Q: What does BEEF-vdW give for HfCdAu2Se2Te2 in Fmm2?
A: The volume per atom is 31.6 Å³/atom.

Task: estimate the r2SCAN result for CaHAs in Pnma.
Answer: harmonic mean of the directional hole effective masses 0.299 mₑ

Q: What does r2SCAN give for Fr2RbH3 in I4/mmm (-3% biaxial strain in the (100) plane)?
A: The static k value is 10.0.

Task: estimate the PBEsol result for Al2C in P6_3/mmc.
Answer: heat of formation -0.02 eV/atom

Q: What does MACE-MPA-0 (machine-learned potential) give for PdSr2 in Fm-3m (remark: without LO-TO splitting)?
A: The highest-frequency Γ mode without LO–TO splitting is 120 cm⁻¹.

Q: What does LDA+SOC give for Y2SbTe in P4/mmm (cell parameters taken from In2SbTe)?
A: The DOS near EF (about ±0.2 eV) is 0.393 states/eV per atom and the mean magnitude of the group velocity on the Fermi surface is 6.932 10⁵ m/s.

Q: What does PET-OMAD-S (machine-learned potential) give for CaNaBN2 in I-4m2?
A: The minimum optical phonon frequency ω_min at the Γ point (imaginary modes negative) is 126.3 cm⁻¹.

Q: What does r2SCAN give for Pd4Zr3P4 in I-42m?
A: The volume per atom is 17.3 Å³/atom.

Q: What does PET-OMat-S (machine-learned potential) give for InScZnSSe3 in P1?
A: The S-wave velocity of the polycrystalline material is 1.664 km/s and the elastic-constant Debye temperature TD is 182.9 K.

Q: What does OFR2 give for In4Au3 in Cmmm (remark: doubtful: it includes the strain energy of another functional's geometry)?
A: The heat of formation is -0.19 eV/atom.

Task: estimate the PET-MAD-S 1.6+D3(BJ) (machine-learned potential) result for hexagonal La2O3 in P-3m1 (+1.2% shear strain between [0001] and [11-20]).
Answer: directionally averaged lattice thermal conductivity κL at 300 K 3.695 W/mK, κph(300 K) perpendicular to the c axis 3.952 W/mK, c-axis component of the lattice thermal conductivity tensor at 300 K 3.183 W/mK and κl,avg (300 K, no isotope scattering) 3.697 W/mK

Task: estimate the HSE06+D3(BJ) result for SbGaTe3 in P2_1/m.
Answer: volume per atom 30.3 Å³/atom

Q: What does HSE06 give for TaMnRu2 in P4/mmm?
A: The heat of formation is -0.48 eV/atom.

Q: What does PBEsol give for Al3Ga2NiSc3 in P-62m?
A: The DOS near EF (about ±0.2 eV) is 0.305 states/eV per atom, the Voigt–Reuss–Hill shear modulus is 79.17 GPa, the E_VRH is 189.5 GPa, the C11 is 196.1 GPa, the C12 is 51.26 GPa and the C13 is 66.32 GPa.

Q: What does PET-OMAD-S (machine-learned potential) give for ScTiRh4Ge4 in Cmmm?
A: The K0 is 155 GPa.

Task: estimate the LDA result for ZrY2MgN4 in I-42m.
Answer: direction-averaged optical dielectric constant 6.520, static refractive index n(0) averaged over directions 2.554 and Δn (ne − no) 0.056